Simulation summary

SiMe3(NMe2) adsorbed on bare Cu(111), coverage 1.14 per nm², intact by rev-vdW-DF2 (remark: the same calculation in r2SCAN+rVV10 missed its lab check) → electronic adsorption energy ΔE_ads, exothermic negative -0.70 eV
restructured a-SiO₂ with F after substituting 2 F for each of 4.1 O atoms per nm², 1.45 nm² surface cell by r2SCAN+rVV10 (remark: a rebuilt layer, which a real surface needn't reach; from a provisional projection; one patch of a glass that a learned potential made) → mean ICOHP of the intact Si–O back bonds before modification, for surface Si bonded to 1 F of the added atoms -8.98 eV, final-state average ICOHP of the unbroken back bonds to O of surface Si atoms having 1 added F neighbours -9.13 eV
isolated neutral Li–Ta atom pair, lowest state found, referenced to the free atoms by scalar-relativistic MP2 (remark: not checked against measurements) → pair interaction energy at an interatomic distance of 0.4 Å 685.3 eV, pair interaction energy at an interatomic distance of 0.45 Å 490.9 eV, pair interaction energy at an interatomic distance of 0.5 Å 358.0 eV, pair interaction energy at an interatomic distance of 0.6 Å 201.1 eV
BCl₂ adsorbed on B-precovered Ru(0001) with 23.6 B atoms per nm², surface cell area 1.02 nm² by r2SCAN+rVV10//rev-vdW-DF2 (remark: the same calculation in rev-vdW-DF2 missed its lab check on clean surfaces; an adsorbed state may be short-lived; the layer has a lower arrangement that the search missed; the search may have missed a lower arrangement of the layer) → ΔE_ads relative to the clean surface (positive = weaker adsorption) 0.47 eV
low-density amorphous InGaZnO₄ (5.53 g/cm³), Ga atom (bonded to 4 O; to 5 O without the defect; 2.80 Å from the defect) at an O vacancy holding two H (charge +2; as one H on metal and a hydroxyl; the missing O was bonded to 1 Ga and 2 Zn; nearest metals Ga at 2.1 Å, Zn at 2.2 Å, Zn at 2.5 Å, Zn at 3.3 Å and Ga at 3.9 Å) by HSE06 on r2SCAN geometries (remark: such values missed their lab check; a learned potential made the glass) → ⁷¹Ga quadrupolar coupling constant C_Q 20.0 MHz
amorphous In-Ga-Zn oxide (In:Ga:Zn = 2:3:1), O atom (bonded to 1 In and 2 Ga; 3.41 Å from the defect) at interstitial H (charge -1; as a hydroxyl; nearest metals Ga at 2.5 Å, Ga at 2.7 Å, In at 2.8 Å, In at 3.0 Å and Ga at 3.2 Å) by r²SCAN (remark: such values missed their lab check; a learned potential made the glass; it may ionize in a larger cell; metals trap two of the electrons, and in HSE06 such forms are almost never as stable as charge +1) → ¹⁷O C_Q 4.44 MHz, quadrupole asymmetry parameter η 0.66
hexagonal Ti₂AlN (space group #194), Cuᵢ diffusion by PBEsol on r2SCAN geometries (remark: not checked against measurements) → migration barrier within the (001) plane 0.61 eV, upper bound on the migration barrier for three-dimensional diffusion 6.41 eV, formation energy of the highest transition state for Cu migration, referenced to bulk Cu 1.80 eV
the gas-phase dissociative electron attachment e⁻ + CF3CHFCHF2 → CHF2CHCF3 + F⁻, parent molecule: 1,1,1,2,3,3-hexafluoropropane by r2SCAN-D4//ωB97X-D3(BJ) (remark: not checked against measurements) → thermochemical onset at 0 K 1.21 eV
N/Ti-terminated TiN(100) with adsorbed Ti(NH₃) by rev-vdW-DF2 → sum of net atomic Bader charges over the adsorbate 0.88 e, change in work function due to adsorption of one adsorbate per 1.07 nm² -0.90 eV, largest harmonic frequency of the adsorbed species 3410 1/cm
amorphous indium gallium zinc oxide with an atomic ratio of In:Ga:Zn = 1:4:1, O atom (bonded to 3 Ga; 3.47 Å from the defect) at an O vacancy holding one H (charge +1; as H on metal; the missing O was bonded to 1 In and 2 Ga; nearest metals Ga at 1.9 Å, In at 2.5 Å, Ga at 2.9 Å, Ga at 2.9 Å and Ga at 3.3 Å) by HSE06 on r2SCAN geometries (remark: such values missed their lab check; a learned potential made the glass) → ¹⁷O C_Q 5.16 MHz
gas-phase ion-pair formation e⁻ + AuMe(NH3) → Au(NH3)⁺ + CH3⁻ + e⁻ by ωB97M-V//ωB97X-D3(BJ) (remark: not checked against measurements) → thermochemical onset at 0 K 9.87 eV
aqueous cleavage of the Si-O bond of Si(OH)3-OC2H5 (a cluster model of deposited SiO2) by acid hydrolysis with H3O⁺, 1 M etchant, 3 more waters treated explicitly, associative channel by ωB97M-V/C-PCM//B3LYP-D4 (remark: this method missed its lab check; probably too high, as the hydronium must stay beside the bond) → reactant-complex free energy at 25 °C, referenced to the free reactants 30.6 kJ mol⁻¹, relative Gibbs energy of TS1 (Si-O bond forming and H transfer, 25 °C, separated reactants taken as zero) 61.3 kJ mol⁻¹, Gibbs free energy change for forming the intermediate adduct from the separated reactants at 25 °C 50.4 kJ mol⁻¹, Gibbs free energy of TS2 (Si–O bond cleavage with H transfer) relative to the separated reactants at 25 °C 66.9 kJ mol⁻¹, ΔG of the product complex vs. separated reactants (25 °C) 29.0 kJ mol⁻¹
a rearranged form of amorphous Si3N4 with NH2 and NH, after replacing 3.4 NH2 per nm² by Cl, 1.16 nm² cell by RPBE//r2SCAN+rVV10 (remark: a rebuilt layer, which a real surface needn't reach; one patch of a glass that a learned potential made) → vacuum potential energy step change from the unmodified surface, relative to the deep-slab potential 1.23 eV
zinc-blende Si₀.₅Ge₀.₅, defect pair of Ge-site B and a Si vacancy defect (BGe–VSi), an ordered alloy, charge 0, spin 1/2, about Cs symmetry, nucleus: Si with 4 Ge at 2.40 to 2.41 Å, 2.4 Å from the atom with the most spin, mean of 2 alike by r2SCAN on HSE06 geometries (remark: the isotropic part lacks core polarization) → A_iso(²⁹Si) -11.7 MHz, anisotropic part b of the silicon-29 hyperfine interaction (where A∥ = a + 2b) -4.09 MHz
the gas-phase reaction Zr(NH2)(OMe)3 → Zr(NH2)(OMe)2 + OMe by r2SCAN-D4//PBE0-D3(BJ) (remark: not checked against measurements) → ΔH_diss(298 K) of the bond 442.3 kJ mol⁻¹
amorphous TiO2 with 4.1 OH per nm², reaction [C2H5O]* + Ru(tmm)(CO)3 → [C2H5O]Ru(tmm)(CO)2* + CO (Ru(tmm)(CO)3 = tricarbonyl(trimethylenemethane)ruthenium) at a full inhibitor layer of ethanol (bound by EtOH + OH* → C2H5O* + H2O; 4.1 per nm²), 1.46 nm² cell, gas at 10 Pa by transition-state theory on r2SCAN+rVV10 (remark: not checked against measurements; an unconfirmed saddle; one patch of a glass that a learned potential made; the separated products may be too high; with estimated vibrations) → common logarithm of the net per-site reaction rate in s⁻¹ at 150 °C, competition from other reactions ignored -13.7, common logarithm of the net per-site reaction rate in s⁻¹ at 250 °C, competition from other reactions ignored -11.2, common logarithm of the net per-site reaction rate in s⁻¹ at 350 °C, competition from other reactions ignored -9.6
Si-I, substitutional Ta atom (TaSi), overall spin moment 1 μB when the defect charge is 0, 2 μB when it is -1 by HSE (remark: such energies were too low in their lab check) → classical (Franck-Condon) emission energy for radiative electron capture at charge 0 0.31 eV, vertical absorption energy for exciting an electron from the defect at charge -1 to the conduction band 0.38 eV, E_em for hole capture at q = -1 (vertical, if radiative) 0.76 eV, vertical photoionisation energy for hole release from charge state 0 0.82 eV
amorphous In-Ga-O with In:Ga = 3:1, O atom (neighbours Ga at 1.91 Å (which has 4 O), Ga at 1.98 Å (4 O), In at 2.23 Å (5 O), In at 2.27 Å (5 O)), defect-free quenched configuration #1, spectral broadening 1 eV, measured ZnO peak used as the energy calibration standard by LAK with a full core hole on r2SCAN geometries (remark: not checked against measurements; a learned potential made the glass) → O K-edge XAS peak cross-section (1st of 2 peaks) 1.19 Mb, O K-edge XAS intensity at the top of peak 2 of 2 (as a cross section) 0.82 Mb
β-Ga2O3 (space group C2/m), Be on Ga's site, tetrahedral Ga site, charge -1, no free-carrier scattering, 1e20 defects/cm³, averaged over directions by HSE06 (partly with r2SCAN force constants) + T-matrix and Boltzmann transport (remark: the same calculation in r2SCAN missed its lab check on dopants that give free carriers; the defect's scattering is probably a little low; the change in the bonds probably reaches beyond the atoms calculated) → phonon heat conductivity at a temperature of 200 K 24.2 W m⁻¹ K⁻¹, phonon heat conductivity at a temperature of 400 K 11.0 W m⁻¹ K⁻¹, phonon heat conductivity at a temperature of 600 K 7.27 W m⁻¹ K⁻¹
wz-AlN with a cation-site Gd concentration of 8.33%, (0001) layer, 0% biaxial strain, one quasi-random Al₄₄Gd₄N₄₈ structure, lowest polarization-inversion path found with no constraint on the path, 48 formula units by DFT-LDA (remark: not checked against measurements) → polarization reversal barrier 73.4 meV per formula unit
the gas-phase dissociative electron attachment e⁻ + CH2FCHF → CH2FCH + F⁻, parent molecule: 1,2-difluoroethyl radical by CCSD(T)//ωB97X-D3(BJ) (remark: not checked against measurements; a ground state's spin is unsure) → thermochemical onset at 0 K 1.82 eV
one Sb atom dissolved in the fluorosilicate dielectric (SiOF) with 7% F, charge state 0, averaged over the lowest-energy site in each cell by r²SCAN (remark: this method missed its lab check; the glass is a bond-switching model) → distance between Sb and the closest atom 3.21 Å
non-crystalline Al₂O₃ carrying 7.2 OH per nm² of surface, Si atom (bonded to N and 3 C) of intact adsorbed trimethyl(pyrrolidino)silane, adsorbed at an areal density of 0.90/nm² by HSE06 ΔSCF on r2SCAN+rVV10 geometries (remark: its lab check passed, but had no case like this; one small patch, and a learned potential made the glass; the surface is metastable, as it has a lower form; a bond of the surface opens) → Si 2p3/2 BE (vs. E_vac of the adsorbate-free surface, one-point calibration to experiment) 106.49 eV
a stack of amorphous ZrO2 between TiN(001) electrodes, interface 1 by HSE (remark: one small model of the interface; this method failed its lab check) → n-type Schottky barrier height (metal Fermi level to oxide CBM) 0.99 eV
an isolated pair of neutral Ti and Pt atoms, lowest electronic state found, positive if the Pt end is positive by scalar-relativistic r2SCAN → dipole moment at R = 0.3 Å -0.04 D, dipole moment at R = 0.35 Å 1.90 D, dipole moment at R = 0.4 Å -0.72 D, dipole moment at R = 0.45 Å -3.57 D, dipole moment at R = 0.5 Å -1.53 D, dipole moment at R = 0.6 Å -1.47 D
the second transition state in the aqueous cleavage of the Si-H bond of Si(OSiH3)2(SiH3)-H (a cluster model of silicon's native oxide) by HF2⁻, 3 further explicit waters, etchant at 1 mol/L, associative path; at this point: Si-F forms, Si-O breaks and H transfer by ωB97M-V/SMD//B3LYP-D4 → Wiberg bond index of the Si–H bond to the leaving group 0.89, intrinsic atomic orbital partial charge on the central silicon atom 1.18 e, IAO charge on the leaving H -0.17 e
cubic MgO (space group #225), Mg-site Al (AlMg), +1 charge state, 1 × 10²⁰ defects per cm³, at 300 K within the relaxation time approximation, excluding scattering by free carriers by PBEsol (partly with r2SCAN force constants) + T-matrix and Boltzmann transport (remark: the same calculation in r2SCAN missed its lab check on dopants that give free carriers; the defect's scattering is probably a little low) → frequency below which phonons contribute 50% of κ_L 6.1 THz, mean free path below which phonons carry 50% of the heat 36 nm
zircon-type HfSiO₄, oxygen–silicon divacancy (VO–VSi), charge -3, spin 1/2, about Cs symmetry, nucleus: Si with 4 O at 1.62 Å, 3.64 Å from the atom with the most spin by DD-PBE0 on HSE06 geometries (remark: the isotropic part lacks core polarization) → A_iso(²⁹Si) -19.5 MHz, anisotropic part b of the silicon-29 hyperfine interaction (where A∥ = a + 2b) -0.95 MHz
partially F-terminated AlN(0001) (three F to every four top Al atoms), Cl atom (in AlCl2; bonded to Al, and to Al of the surface) of reacted AlCl3 (split into AlCl2 (on Al and F) and Cl (on Al)), adsorbed at an areal density of 1.00/nm² by HSE06 ΔSCF on r2SCAN+rVV10 geometries (remark: not checked against measurements; the slab has an unscreened polarization field; other products may be lower) → chemical shift ΔE_b of the chlorine 2p3/2 binding energy relative to chlorine bonded to aluminum in AlCl₃ vapour -0.06 eV
orthorhombic Pca2_1 ZrO₂ with Al and Gd on 6.25% and 6.25% of the cation sites and compensating V_O on 3.12% of the O sites, fully relaxed (zero stress), one Zr₂₈Al₂Gd₂O₆₂ SQS realization, single ferroelectric domain, Voigt axes 1 ∥ long lattice vector and 3 ∥ P counted from fluorite by DFT-LDA (remark: not checked against measurements; a more distorted form of the stress-free polar phase is lower) → piezoelectric tensor component e33 -2.28 C/m2, piezoelectric tensor component e31 -1.20 C/m2, piezoelectric tensor component e32 -1.58 C/m2, piezoelectric tensor component e15 -0.11 C/m2, piezoelectric tensor component e24 0.87 C/m2
gas-phase reaction MoCp(CO)2(NO) → MoCp(CO)2 + NO by r2SCAN-D4//PBE0-D3(BJ) (remark: not checked against measurements; a ground state's spin is unsure) → ΔH_diss(298 K) of the bond 369.7 kJ mol⁻¹
hydroxylated monoclinic HfO2(-111), with 2.3 terminal OH and 2.3 bridging OH per nm², N atom (bonded to N and O) of intact adsorbed N2O, coverage 0.76 per nm² by r2SCAN+rVV10 → N-N bond distance 1.12 Å, N–O bond length 1.19 Å, height h above the top non-H atom of the adsorbate-free slab 1.1 Å